Computed values

## cyclic fragment cyclo[CH2CHCHCHCHCHCHCH] adsorbed on the θ-CuAl2(001) surface with Al termination
rev-vdW-DF2 results
remark: this method missed its lab check
energy of formation from CH4(g) and H2(g): 8.03 eV

## atomic Si on Si-precovered Rh(211) (20.6 Si/nm²), lateral cell area: 1.07 nm²
r²SCAN+rVV10//rev-vdW-DF2 results
remark: the same calculation in rev-vdW-DF2 missed its lab check on clean surfaces; the surface itself rearranges; the layer rearranges into a lower form than its reference; an adsorbed state may be short-lived; the layer has a lower arrangement that the search missed; the slab's lower magnetic state isn't used
energy of formation from SiH4(g) and H2(g): 0.11 eV
change in E_ads with respect to the pristine surface (positive = less strongly bound): 2.73 eV

## NH adsorbed on Ni-terminated δ-Ni2Si(100) (axes b < a < c)
optB88-vdW//rev-vdW-DF2 results
remark: the same calculation in rev-vdW-DF2 missed its lab check
energy of formation from NH3(g) and H2(g): 0.05 eV

## F_O in amorphous In-Ga-Zn-O (In:Ga:Zn = 1:1:2), site average, E_F at the conduction-band edge, referenced to ½F2 and ½O2
HSE06 (relaxed in HSE06) results
remark: a learned potential made the glass; not checked against measurements; some of its traps are shallow in r2SCAN, and may ionise in a larger cell
E^f (q = -1): 0.43 eV